First-principles data

We ran PBE on cubic pyrochlore Cd₂Re₂O₇ (remark: doubtful: it includes the strain energy of another functional's geometry) and found that its energy of formation is -1.39 eV per atom.
We ran r2SCAN on NiAs-type chromium(II) telluride (P6₃/mmc) (FM state) (remark: doubtful: it includes the strain energy of another functional's geometry) and found that its energy of formation is -0.33 eV per atom.
When ordered Cd₀.₅Hg₀.₅S₀.₇₅Te₀.₂₅ (P3m1) is calculated with r2SCAN+D3(BJ) (remark: doubtful: it includes the strain energy of another functional's geometry), the energy of formation is -0.45 eV per atom.
We ran PBEsol on stishovite (SiO2) (P42/mnm) and found that its energy of formation is -2.79 eV per atom. Experiment gives SiO2 (P42/mnm) a formation enthalpy of -874.4 kJ/mol, or -3.0207 eV/atom (stishovite, 298 K).
We ran rev-vdW-DF2 on the Nb-Ni-Sn compound NbNi₄Sn (F4̄3m) (remark: doubtful: it includes the strain energy of another functional's geometry) and found that its energy of formation is -0.18 eV per atom.
We ran SevenNet-l3i5 (machine-learned potential) on NiCoAl2 (P4/mmm) and found that its energy of formation is -0.66 eV per atom.
When Ba3LaBi2 (Immm) is calculated with r2SCAN, the energy of formation is -0.93 eV per atom.
We ran PET-OMat-S (machine-learned potential) on L12 LaTl₃ (Pm3̄m) and found that its energy of formation is -0.38 eV per atom. As measured, it has a formation enthalpy of -43.27 kcal/mol, or -0.4691 eV/atom (AuCu3 type, 298 K, DTA).